DFT results

[HSE06 hybrid DFT] MgSiO3 post-perovskite, Ir substituting for Mg, site fraction 1/6: theoretical largest spacing between adjacent energy levels near the Fermi level = 3.125 eV, theoretical occupied-unoccupied gap = 3.125 eV, total spin moment per cell = 1 μB, maximum site-projected spin moment = 0.600 μB; vs experimental value: undoped MgSiO3 (enstatite, Pbca): band gap = 8.8 eV (300 K, normal-incidence specular reflectance)
[vdW-DF2] Ag1 Co1 Cu1 (space group C2/m), (110) facet, 10.1-Å-thick slab: magnetization M = 0.53 μB per atom